First-principles data

We ran GGA-PBE on ordered Sn₀.₅Si₀.₅O₂(010) surface [Cmmm] (13.0 Å thick layer) and found that its surface energy per unit area is 1.0 J m⁻².
When Cu4 Pt1(001) surface [Immm] (6.6 Å thick layer) is calculated with MACE-MPA-0 (machine-learned potential), the surface energy per unit area is 1.6 J m⁻².
In the lab, the (110) surface of GaP (F-43m) shows a surface energy of 0.94 J/m² ((110) face, fracture energy, fracture experiments). When zinc blende gallium monophosphide(110) surface [F4̄3m] (3.8 Å thick layer) is calculated with GGA-PBE, the surface energy per unit area is 0.6 J m⁻².
When ordered HgS₀.₆Se₀.₄(112̄0) surface [R3m] (4.2 Å thick layer) is calculated with DFT-LDA (remark: doubtful: it includes the strain energy of another functional's geometry), the surface energy per unit area is 0.3 J m⁻².
When the (110) surface of YSc2N3 [I4/mmm] (9.3 Å film) is calculated with GGA-PBEsol, the surface energy per unit area is 1.1 J m⁻².
When Fe2P-type Pt₂Ge(101̄0) surface [P6̄2m] (11.7 Å thick layer) is calculated with GGA-PBE (remark: doubtful: it includes the strain energy of another functional's geometry), the surface energy per unit area is 1.3 J m⁻².
We ran GGA-PBEsol on N2 Nb1 Ti1(001) surface [I4₁/amd] (6.4 Å thick layer) and found that its surface energy per unit area is 1.5 J m⁻².
We ran EAM (force field) on Al1 Co2 Fe1(110) surface [Fm3̄m] (6.0 Å thick layer) and found that its surface energy per unit area is 1.7 J m⁻².
When cubic indium mononitride(110) surface (7.1 Å thick layer) is calculated with BLYP, the surface energy per unit area is 1.1 J m⁻².
Experimentally, Pd (fcc, Fm-3m) has a mean surface energy of 2.1 J/m². We ran MACE-MPA-0 (machine-learned potential) on the (111) surface of palladium (Pd) [Fm3̄m] (17.9 Å thick layer) and found that its surface energy per unit area is 1.3 J m⁻².
When Ag2 Pd1(001) surface [Immm] (8.6 Å thick layer) is calculated with GGA-PBEsol (remark: doubtful: it includes the strain energy of another functional's geometry), the surface energy per unit area is 1.3 J m⁻².
We ran PET-OMat-S (machine-learned potential) on the (001) surface of erlichmanite (osmium(IV) sulfide) (8.5 Å thick layer) and found that its surface energy per unit area is 1.3 J m⁻².
We ran GGA-PBEsol on Cr1 Hf1 N3 Ti1(010) surface [Imm2] (6.5 Å thick layer) and found that its surface energy per unit area is 1.4 J m⁻².
When the (110) surface of Zr2OsCu [P4/mmm] (4.6 Å film) is calculated with GGA-PBE, the surface energy per unit area is 1.5 J m⁻².
We ran GGA-PBEsol on ordered AlAs₀.₅Sb₀.₅(112̄0) surface [P3m1] (6.3 Å thick layer) (remark: doubtful: it includes the strain energy of another functional's geometry) and found that its surface energy per unit area is 0.7 J m⁻².
When anti-CdCl2-type dicesium oxide(112̄0) surface (10.3 Å thick layer) is calculated with BLYP, the surface energy per unit area is 0.2 J m⁻².